First-principles data

ωB97M-V/SMD//B3LYP-D4 run on breaking of the Si-C linkage in Si(OH)2F-CH2SiH3 (model of SiC or SiCO) by two HF molecules, aqueous, associative route in 1 M pre-associated etchant with 3 extra explicit solvent waters (remark: this method missed its lab check) finished: reactant-complex free energy at 25 °C, referenced to the free reactants = 23.3 kJ mol⁻¹, relative Gibbs energy of TS1 (Si-F formation, 25 °C, separated reactants taken as zero) = 52.5 kJ mol⁻¹, relative free energy ΔG of the adduct IM1 at 25 °C (separated reactants taken as zero) = 33.3 kJ mol⁻¹, Gibbs free energy of TS2 (Si–F bond formation and 3 H transfers) relative to the separated reactants at 25 °C = 98.7 kJ mol⁻¹, ΔG(IM2) relative to isolated reactants (adduct, T = 25 °C) = 17.4 kJ mol⁻¹, free-energy level of the third transition state relative to the separated reactants, Si-C bond scission with H transfer, 25 °C = 137.6 kJ mol⁻¹